At the DFT-r2SCAN level, GeInIrO$_6$ [No. 163] (at T = 600 K) shows an a-axis lattice thermal conductivity of a single 100 nm grain of 4.7 W/(m K), a b-axis lattice thermal conductivity of a single 100 nm grain of 4.7 W/(m K) and a c-axis κ$_{ph}$ within one 100 nm crystallite of 3.4 W/(m K).
At the HSE06+SOC level, holes in Ba$_3$Ge$_6$N$_2$O$_{12}$ [No. 147] shows a Seebeck coefficient (1e+18 cm⁻³ doping, 600 K) of 774 μV K⁻¹, a Seebeck coefficient (1e+19 cm⁻³ doping, 600 K) of 575 μV K⁻¹, a Seebeck coefficient (1e+20 cm⁻³ doping, 600 K) of 377 μV K⁻¹ and a Seebeck coefficient (1e+21 cm⁻³ doping, 600 K) of 180 μV K⁻¹.
According to DFT-r2SCAN, BaCu$_2$F$_8$ [No. 5] has an average on-site harmonic force constant for barium of 75 N/m, an average on-site harmonic force constant for copper of 507 N/m and an average on-site harmonic force constant for fluorine of 136 N/m.
According to HSE06+SOC, holes in LaO$_6$ScTe [No. 163] has a Seebeck coefficient (1e+18 cm⁻³ doping, 300 K) of 710 μV K⁻¹, a Seebeck coefficient (1e+19 cm⁻³ doping, 300 K) of 511 μV K⁻¹, a Seebeck coefficient (1e+20 cm⁻³ doping, 300 K) of 315 μV K⁻¹ and a Seebeck coefficient (1e+21 cm⁻³ doping, 300 K) of 133 μV K⁻¹.
At the DFT-r2SCAN level, Ba$_2$MoO$_5$ [No. 1] (remark: signs depend on the cell's orientation) shows a piezoelectric stress coefficient e$_{31}$ of 0.00 C/m², a piezoelectric stress coefficient e$_{32}$ of 0.00 C/m², a piezoelectric stress coefficient e$_{33}$ of -0.01 C/m², a piezoelectric stress coefficient e$_{34}$ of 0.00 C/m², a piezoelectric stress coefficient e$_{35}$ of 0.00 C/m² and a piezoelectric stress coefficient e$_{36}$ of 0.04 C/m².
According to DFT-r2SCAN, Ni3Sn-type Mn$_3$Sn (at T = 600 K) (remark: metallic, and in good metals electrons carry most of the heat; the lattice part leaves out scattering by electrons, so may be too high) has a κ$_{lat}$ of 2.6 W/(m K), a lattice thermal conductivity κ$_l$ in the absence of isotopic disorder of 2.6 W/(m K), a lattice thermal conductivity of a polycrystal with 100 nm grains of 2.3 W/(m K), a thermal diffusivity of the lattice of 1.1 mm²/s, a volumetric heat capacity at constant volume of 2.48 MJ/(m³ K) and a heat-capacity-weighted anharmonic phonon linewidth as a percentage of frequency of 2.4.
At the r2SCAN+U and HSE06 level, HfTaMoO6 [P-31c] shows a static dielectric constant ε$_0$ of 22.
According to r2SCAN+U+rVV10 and HSE06, Al2TiCl8 [C2/c] has a frequency of the strongest IR mode of 468 1/cm, an integrated intensity of the strongest infrared absorption band of 600 km/mol, a total infrared intensity of 2100 km/mol and a highest LO frequency of the IR-active modes of 572 1/cm.
According to r2SCAN+SOC, Ag$_3$AsO$_4$ [No. 161] (remark: The undoped crystal's own electrons and holes change the coefficient by 10 μV/K or more up to 10¹⁸ per cm³ at 300 K, up to 10²⁰ at 600 K and up to 10²⁰ at 900 K, and the second set's often at heavier doping and lower temperature too. Those values, of which some even have their sign reversed, hang on the gap, and on giving electrons and holes the same relaxation time. r2SCAN usually makes a gap too narrow. HSE06 gives these bands a gap of 1.40 eV) has an intrinsic Seebeck coefficient at 300 K of -414 μV K⁻¹, an intrinsic Seebeck coefficient at 600 K of -252 μV K⁻¹ and an intrinsic Seebeck coefficient at 900 K of -198 μV K⁻¹.
At the HSE06+SOC level, electrons in PtSe$_4$Sn [No. 10] shows a Seebeck coefficient (1e+18 cm⁻³ doping, 600 K) of -710 μV K⁻¹, a Seebeck coefficient (1e+19 cm⁻³ doping, 600 K) of -514 μV K⁻¹, a Seebeck coefficient (1e+20 cm⁻³ doping, 600 K) of -317 μV K⁻¹ and a Seebeck coefficient (1e+21 cm⁻³ doping, 600 K) of -129 μV K⁻¹.
At the DFT-PBEsol level, Mn$_2$Te$_4$Zn [No. 227] shows an electrical resistivity at 300 K of 70 μΩ cm.
At the DFT-r2SCAN level, α-quartz GeO$_2$ (at T = 600 K) shows a percentage ratio of third-order to harmonic forces under classical thermal sampling of 21, a percentage contribution of four-phonon processes to the scattering of heat-carrying phonons of 36 and a tunnelling contribution as a percentage of thermal conductivity of 15.
According to HSE06+SOC, electrons in AgF$_4$La [No. 123] has a maximum power factor per unit relaxation time (PF/τ) at 300 K of 3.2 ×10¹⁰ W/(m K² s), a maximum power factor per unit relaxation time (PF/τ) at 600 K of 8.7 ×10¹⁰ W/(m K² s) and a maximum power factor per unit relaxation time (PF/τ) at 900 K of 16 ×10¹⁰ W/(m K² s).
According to HSE06+SOC, electrons in CuSbSrTe$_3$ [No. 11] has a Seebeck coefficient (1e+18 cm⁻³ doping, 300 K) of -386 μV K⁻¹, a Seebeck coefficient (1e+19 cm⁻³ doping, 300 K) of -198 μV K⁻¹, a Seebeck coefficient (1e+20 cm⁻³ doping, 300 K) of -64 μV K⁻¹ and a Seebeck coefficient (1e+21 cm⁻³ doping, 300 K) of -24 μV K⁻¹.
According to DFT-r2SCAN, B-O$_5$V$_2$ (at T = 300 K) has a percentage ratio of third-order to harmonic forces under classical thermal sampling of 14, a percentage contribution of four-phonon processes to the scattering of heat-carrying phonons of 5 and a tunnelling contribution as a percentage of thermal conductivity of 10.
According to r2SCAN+U and HSE06, NiAl2O4 [P4122] has a highest LO frequency of the IR-active modes of 855 1/cm.
At the r2SCAN+rVV10 level, BaCa4Se5 [C2/m] shows a constant-volume specific heat (Cv, 298 K) of 0.345 J/(g K).
According to r2SCAN and r2SCAN+rVV10, BaLaCuSeS2 [Cmcm] has a highest LO frequency of the IR-active modes of 283 1/cm.
According to r2SCAN+U, CoMnO$_6$W [No. 163] has a maximum phonon frequency of 807 1/cm, a centroid of the phonon DOS of 397 1/cm, a θ$_D$ (from mean phonon frequency) of 761 K, a maximum phonon gap width Δω$_{max}$ of 79 1/cm, a ZPE of 73.8 meV per atom and a constant-volume specific heat (Cv, 298 K) of 0.414 J/(g K).
According to HSE06+SOC, holes in As$_2$K$_2$Pt [No. 63] has a Seebeck coefficient (1e+18 cm⁻³ doping, 300 K) of 626 μV K⁻¹, a Seebeck coefficient (1e+19 cm⁻³ doping, 300 K) of 428 μV K⁻¹, a Seebeck coefficient (1e+20 cm⁻³ doping, 300 K) of 229 μV K⁻¹ and a Seebeck coefficient (1e+21 cm⁻³ doping, 300 K) of 31 μV K⁻¹.
According to r2SCAN+U and HSE06, MgTiO(BO3) [P21/c] has a static dielectric constant ε$_0$ of 11.
According to r2SCAN+SOC, Ag$_2$CdS$_4$Sn [No. 6] (remark: The undoped crystal's own electrons and holes change the coefficient by 10 μV/K or more up to 10²⁰ per cm³ at 300 K, up to 10²⁰ at 600 K and up to 10²⁰ at 900 K, and the second set's often at heavier doping and lower temperature too. Those values, of which some even have their sign reversed, hang on the gap, and on giving electrons and holes the same relaxation time. r2SCAN can close a real gap. HSE06 gives these bands a gap of 0.41 eV) has an intrinsic Seebeck coefficient at 300 K of -25 μV K⁻¹, an intrinsic Seebeck coefficient at 600 K of -38 μV K⁻¹ and an intrinsic Seebeck coefficient at 900 K of -50 μV K⁻¹.
At the r2SCAN+rVV10 level, F$_5$V [No. 62] shows a V–F nearest-neighbor distance of 1.70 Å.
According to DFT-HSE06, KCO2N5 [P21/c] has a high-frequency dielectric constant of 2.43, a refractive index of 1.56, an optical anisotropy Δn of 0.325, a reflectance R (hν < E$_g$) of 0.047 and an electronic polarizability α$_e$ of 9.71 Å³ per formula unit.
According to HSE06+SOC, 1T-SSeSn has a thermopower of the undoped material at 900 K assuming DOS-proportional scattering of -653 μV K⁻¹.
According to r2SCAN+SOC, holes in CuAu-ordered CuInTe$_2$ [No. 115] (remark: The undoped crystal's own electrons and holes change the coefficient by 10 μV/K or more up to 10¹⁸ per cm³ at 300 K, up to 10¹⁹ at 600 K and up to 10²⁰ at 900 K, and the second set's often at heavier doping and lower temperature too. Those values, of which some even have their sign reversed, hang on the gap, and on giving electrons and holes the same relaxation time. r2SCAN usually makes a gap too narrow. HSE06 gives these bands a gap of 0.63 eV) has a Seebeck coefficient (1e+18 cm⁻³ doping, 300 K) of 409 μV K⁻¹, a Seebeck coefficient (1e+19 cm⁻³ doping, 300 K) of 250 μV K⁻¹, a Seebeck coefficient (1e+20 cm⁻³ doping, 300 K) of 96 μV K⁻¹ and a Seebeck coefficient (1e+21 cm⁻³ doping, 300 K) of 33 μV K⁻¹.
According to r2SCAN+U, Ca$_2$K$_3$O$_6$U [No. 12] (at T = 300 K) has a median mean free path Λ of thermal energy carriers of 29 nm, a median speed of heat-carrying phonons of 2.9 km/s and a median relaxation time τ of the heat carriers of 9.2 ps.
According to DFT-r2SCAN, NNiOSc [No. 123] has a 1D u$_{rms}$(Ni) at 298 K of 0.070 Å, a 1D u$_{rms}$(Sc) at 298 K of 0.058 Å, a 1D u$_{rms}$(O) at 298 K of 0.075 Å and a 1D u$_{rms}$(N) at 298 K of 0.063 Å.
According to r2SCAN+rVV10, Te$_3$Y$_2$ [No. 70] has a calculated direct band gap with SOC of 0.57 eV.
According to DFT-r2SCAN, Lu$_7$O$_{12}$Y [No. 24] (at T = 600 K) has a phonon frequency at which cumulative κ$_{lat}$ reaches 50% of the total of 47 1/cm and a phonon frequency at which cumulative κ$_{lat}$ reaches 90% of the total of 96 1/cm.
According to DFT-r2SCAN, BeLi$_2$S$_4$Si [No. 82] has a maximum phonon frequency of 603 1/cm, a highest LO phonon frequency at Γ of 603 1/cm, a centroid of the phonon DOS of 322 1/cm, a θ$_D$ (from mean phonon frequency) of 617 K, a maximum phonon gap width Δω$_{max}$ of 62 1/cm and a ZPE of 59.8 meV per atom.
At the r2SCAN and r2SCAN+rVV10 level, Ag$_4$Se$_4$Zr [No. 121] (remark: signs depend on the cell's orientation) shows a linear electrooptic coefficient r41 (ionic term) of 1.20 pm/V and a linear electrooptic coefficient r63 (ionic term) of 1.42 pm/V.